First-principles data

[GGA-PBE] tetragonal TeMoO6 (No. 123) (remark: doubtful): density of states N(E) averaged over approximately EF ± 0.2 eV = 0.364 states/eV per atom